Calculated properties

rock salt Al0.75Sc0.25N with Si on 4.17% of the cation sites and C on 4.17% of the anion sites, stress-free, one quasi-random Al34Sc12Si2C2N46 cell; HSE06 on r²SCAN+rVV10 geometries (remark: not checked against measurements); valence band offset relative to the wurtzite phase (anion-aligned): 0.87 eV; conduction band minimum relative to that of the wurtzite phase, anion-aligned: -0.61 eV
zinc-blende Al0.75Sc0.25N co-doped with 2.08% Si on the cation sublattice and 2.08% C on the anion sublattice, zero external stress, random alloy modelled by one Al35Sc12SiCN47 SQS; HSE06 on r²SCAN+rVV10 geometries (remark: not checked against measurements); valence band offset relative to the wurtzite phase (anion-aligned): 0.00 eV; conduction band minimum relative to that of the wurtzite phase, anion-aligned: -0.75 eV
(Li, P) co-doped layered hexagonal AlN with 16.7% Li and 16.7% P on the cation sites, layers held flat, zero external stress, random alloy modelled by one Al32Li8P8N48 SQS; HSE06 on r²SCAN+rVV10 geometries (remark: not checked against measurements); valence band offset relative to the wurtzite phase (anion-aligned): -0.05 eV; conduction band minimum relative to that of the wurtzite phase, anion-aligned: 0.18 eV
Be+Sn co-substituted rocksalt GaN (cation-site fractions: 12.5% Be, 12.5% Sn), zero external stress, random alloy modelled by one Ga36Be6Sn6N48 SQS; HSE06 on r²SCAN+rVV10 geometries (remark: not checked against measurements); valence band offset relative to the wurtzite phase (anion-aligned): -0.23 eV; conduction band minimum relative to that of the wurtzite phase, anion-aligned: -0.25 eV
layered hexagonal (held flat) Al0.75Sc0.25N with C on 2.08% of the anion sites and O on 2.08% of the anion sites, zero external stress, random alloy modelled by one Al36Sc12CN46O SQS; HSE06 on r²SCAN+rVV10 geometries (remark: not checked against measurements); valence band offset relative to the wurtzite phase (anion-aligned): 0.82 eV; conduction band minimum relative to that of the wurtzite phase, anion-aligned: -0.32 eV